Calculated properties

Formula	Symmetry	System	Theory	Remark	Result	experiment
CrMn2ZnO6	R3	+1.5% (0001) biaxial strain, out-of-plane dimension fixed	r²SCAN	-	maximum local spin moment 3.445 Bohr magnetons; total energy per atom referenced to zero strain 6.247 meV per atom; average in-plane stress (σxx + σyy)/2 (tensile > 0) 7.203 GPa	-
KO (potassium peroxide)	Cmce	+0.75% [100] uniaxial strain	r²SCAN	-	computed band gap 2.95 eV	-
Ga2HgNiSr	P4/mmm	-	SevenNet-0 (machine-learned potential)	-	E_form -0.29 eV atom⁻¹	-
Ag2Al5	C2/m	-	HISS+SOC	-	computed band gap 0.00 eV	-
YP5 (yttrium pentaphosphide)	P21/m	+3% [100] uniaxial strain	MACE-MPA-0+D3(BJ) (machine-learned potential)	-	cell volume per atom 20.0 A^3/atom	-
BiSn4In4Sb3	Pm	-	GGA-PBEsol	-	cell volume per atom 28.8 A^3/atom	-
TiCdRb2O4	I-4	-	MACE-MPA-0 (machine-learned potential)	-	Hill shear modulus 13.06 GPa; Young's modulus E in the Hill approximation 35.53 GPa; elastic stiffness constant C11 79.78 GPa; elastic stiffness constant C12 23.85 GPa; elastic stiffness constant C13 37.83 GPa; elastic stiffness constant C33 40.43 GPa	-
Y6CP2S3	C2/m	-	r²SCAN	-	cell volume per atom 21.1 A^3/atom	-
Sc3Se2S2	C2/m	+2% [010] uniaxial strain	GGA-PBEsol	-	density of states within about 0.2 eV of the Fermi energy 0.443 states/eV per atom; total energy per atom referenced to zero strain 2.498 meV per atom; uniaxial stress σ (positive in tension) 1.919 GPa	-
Cu3ClI2	Imm2	-	DD-r2SCANH	-	computed band gap 2.66 eV	-
C13H16Ru	P212121	8 GPa	HISS	-	computed band gap 4.49 eV	-
Ni8Pt3Fe	P2/m	(100) plane strained biaxially by +1.5%	PBEsol+DMFT	-	maximum dynamically screened moment of a d shell in the paramagnetic state 2.673 Bohr magnetons; largest instantaneous d-electron local moment 2.875 Bohr magnetons	-
MoSnSe4	Cm	2 GPa	HSE	-	density of states within about 0.2 eV of the Fermi energy 0.271 states/eV per atom	-
Ni5Pt6Co	Cmmm	-	TASK	-	density of states within about 0.4 eV of the Fermi energy 1.011 states/eV per atom; spin polarization P close to the Fermi level -69.02 %; maximum local spin moment 2.325 Bohr magnetons	-
Pb4CdSe5	I4/mmm	(110) plane strained biaxially by -1%	GGA-PBEsol	-	computed smallest valence-to-conduction band gap at the same k-point 0.387 eV	-
CuAg3Hg2Si2S8	P1	at 0.5 GPa	GW (G₀W₀@r2SCAN)	-	computed band gap 1.33 eV	-
HgIn4Te3	Fmmm	-	HSE	-	density of states within about 0.4 eV of the Fermi energy 0.449 states/eV per atom	-
AgRh3La2	R-3m	-	LDA	doubtful: it includes the strain energy of another functional's geometry	E_form -0.52 eV atom⁻¹	-
Mn2BeMgTe4	R3m	-	GGA-PBEsol	not the ground state	compression modulus 43 GPa	-
TeBr	P-1	-	rev-vdW-DF2	doubtful: it relaxed to a cell whose proportions differ from the given one's by over 8%	cell volume per atom 33.2 A^3/atom	-
RhPtCuAl6	P4mm	-	HSE12s	-	computed band gap 0.00 eV	-
Sr3Pd3Ga2Sn	Imm2	-	GGA-PBEsol	-	cell volume per atom 22.2 A^3/atom	-
CoGeSi	P63/mmc	-	SCAN	-	density of states within about 0.2 eV of the Fermi energy 0.578 states/eV per atom	-
SeO2	C2/c	-	rMS-RPBEl	doubtful: it includes the strain energy of another functional's geometry	E_form -0.46 eV atom⁻¹	SeO2 (tetragonal, P42/mbc): formation enthalpy = -225.4 kJ/mol (298.15 K)
AlPt12Fe3	P4/mmm	-	PET-OMat-S (machine-learned potential)	not the ground state; without LO-TO splitting	highest-frequency Γ mode without LO–TO splitting 225 cm-1	-
CuGdOSe	P4/nmm	-	GGA-PBEsol	-	compression modulus 90 GPa	-
TaCu	Pm-3m	-	r²SCAN	-	density of states within about 0.2 eV of the Fermi energy 0.361 states/eV per atom; mean magnitude of the group velocity on the Fermi surface 3.594 10⁵ m/s	-
Sn2NiAuCu	P3m1	-	GGA-PBEsol	-	lowest optical-branch frequency at the BZ center (negative for an imaginary mode) 56.98 cm-1	-
Pd6Ta7	R-3m	-	r²SCAN	-	cell volume per atom 16.5 A^3/atom	-
Sr5Bi2OTe	P4/mmm	at 4.5 GPa	GGA-PBEsol	-	computed band gap 0.49 eV	-
Rb2CaSn2Se4	C2/m	-	r²SCAN	-	CBM effective mass 0.33 mₑ	-
Ti2Cl3Br3	Amm2	(010) plane strained biaxially by +3%	BEEF-vdW	-	median energy of optical transitions 3.312 eV; total energy per atom referenced to zero strain 6.180 meV per atom; average in-plane stress (σxx + σyy)/2 (tensile > 0) 1.228 GPa	-